DFT results

| Crystal | Symmetry | Case | Functional | Remark | net spin magnetic moment per cell [μB] | Largest local magnetic moment (spin contribution) [μB] |
|---|---|---|---|---|---|---|
| BaSrMgTeO6 | F-43m, no. 216 | V_Te[0] center, 40-atom cell | SCAN | - | 6 | 0.717 |
| lead dibromide | - | Sb_Pb center in a sheet, 11.1% Sb | PBE | doubtful | 0.500 | 0.162 |
| willemite-II silicon nitride | - | C_N center, 6.25% C | PBEsol | - | 1 | 0.338 |
| ordered Sn1.5Ge1.5N4 | Pm, no. 6 | V_Sn[0] center (site 1 of 3), 28-atom cell | PBEsol | - | 4 | 0.615 |